Computed values

BEEF-vdW on rescaled rev-vdW-DF2 geometries run on subsurface interstitial N under the Si/Ti-terminated Ti5Si3(0001) surface, the most weakly bound atom of an adsorbed layer of 10.4 N atoms/nm² (5 per cell), with the others left on the surface, most stable site up to 2.15 Å deep (remark: the same calculation in rev-vdW-DF2 missed its lab check on pure metals; metastable, as a structure with one of the layer's atoms under the surface lies lower; reference state: metastable, as a structure with one of the layer's atoms under the surface lies lower) finished: energy relative to N on the surface = -3.20 eV
rev-vdW-DF2 run on interstitial N impurity in the subsurface of Ir(211) (stepped), weakest-bound of 4 N_ads per cell (5.5 nm⁻²) taken to its lowest-energy site with depth between 2.15 and 4.3 Å, the rest remaining N_ads (remark: this method missed its lab check on pure metals; reference state: metastable, as a structure with two adatoms bonded lies lower) finished: energy relative to N on the surface = 2.52 eV
RPBE on rescaled rev-vdW-DF2 geometries run on subsurface N interstitial at the Al-terminated NiAl(100) surface, most favorable subsurface site in the top 2.15 Å for the most weakly adsorbed atom at a coverage of 10.6 N atoms per nm² (7 per supercell), the rest left on the surface (remark: the same calculation in rev-vdW-DF2 missed its lab check on pure metals; metastable, as a structure with another adatom moved lies lower) finished: energy relative to N on the surface = 2.90 eV
r2SCAN+rVV10 on rescaled rev-vdW-DF2 geometries run on subsurface interstitial N under the Si-terminated hexagonal MoSi2(10-11) surface, weakest-bound of 4 N_ads per cell (5.6 nm⁻²) taken to its lowest-energy site with depth between 2.15 and 4.3 Å, the rest remaining N_ads (remark: the same calculation in rev-vdW-DF2 missed its lab check on pure metals; the layer reconstructs the surface, and other reconstructions may be lower; reference state: metastable, as a structure with another adatom moved lies lower) finished: energy relative to N on the surface = 2.49 eV
rev-vdW-DF2 run on subsurface N interstitial at the Si-terminated ZrSi2(021) surface, axes c < a < b, the most weakly bound atom of an adsorbed layer of 9.8 N atoms/nm² (6 per cell), with the others left on the surface, most stable site 2.58 to 5.16 Å deep (remark: this method missed its lab check on pure metals; the layer reconstructs the surface, and other reconstructions may be lower) finished: energy relative to N on the surface = 1.79 eV
RPBE on rescaled rev-vdW-DF2 geometries run on nitrogen interstitial in the subsurface region of Mo(100), 1.3 × 10¹⁴ N atoms/cm², most stable position down to a depth of 2.15 Å (remark: the same calculation in rev-vdW-DF2 missed its lab check on pure metals; run without spin, though it may be magnetic; reference state: run without spin, though it may be magnetic) finished: energy relative to N on the surface = 2.09 eV
rev-vdW-DF2 run on subsurface interstitial N under the ferromagnetic Ni(111) surface, the most weakly bound atom of an adsorbed layer of 4.2 N atoms/nm² (2 per cell), with the others left on the surface, most stable site 2.15 to 4.3 Å deep (remark: this method missed its lab check on pure metals) finished: energy relative to N on the surface = 0.76 eV